| Formula | Method | Result |
|---|---|---|
| +5%-strained silver (111) surface with adsorbed O atoms | BEEF-vdW (VASP, free layers: 2, k points: 12, layers: 4) | oxygen adsorption energy (θ = 1/4 ML) -0.515 eV; Φ(1/4 ML) − Φ(clean) 1.1 eV |
| Ir Σ7(123) GB with S interstitials at sites 1 and 2 | r²SCAN | per-defect segregation energy -1.67 eV; excess volume per unit grain boundary area 1.48 Å |
| Si migration along O-Si⁴⁺-O at the Si(001)/SiO2 interface (model A, around site 22, Si-O-Si angles 148° and 130°) | PET-MAD (a learned potential) | formation energy (reference: atom in c-Si) 3.72 eV; hop reaction energy (E_FS − E_IS) 0.288 eV |
| P substituting for Si on the film side of the interface between Si and amorphous Ti0.50Si0.50 (sample 14, site 4, coordinated by 5 Ti and 3 Si) | r²SCAN (VASP, relaxed) | segregation energy relative to the bulk -0.877 eV; change in electron Schottky barrier height 0.0223 eV; excess volume introduced by the dopant -0.194 Å³ |